DFT results

r²SCAN run on amorphous InGaZnO4, O atom (bonded to 1 Ga and 2 Zn; 3.39 Å from the defect) at interstitial H (charge +1; as a hydroxyl; nearest metals Ga at 2.4 Å, Ga at 2.5 Å, Zn at 2.7 Å, Ga at 3.0 Å and Ga at 3.1 Å) (remark: such values missed their lab check; a learned potential made the glass) finished: ¹⁷O quadrupole coupling constant (C_Q) = 5.49 MHz, EFG asymmetry parameter η = 0.56